Computed values

| crystal | space group | case | theory | remark | result |
|---|---|---|---|---|---|
| monoclinic ordered NbAs0.375P0.625 | Cm | (001)-plane biaxial strain: +2% | PET-OMat-S (machine-learned potential) | - | energy relative to the unstrained cell 11.22 meV/atom; mean in-plane stress, positive in tension 5.156 GPa |
| monoclinic K-Y-Ag compound KYAg8 | C2/m | (001)-plane biaxial strain: -1.5% | PBE | doubtful | energy relative to the unstrained cell 1.029 meV/atom |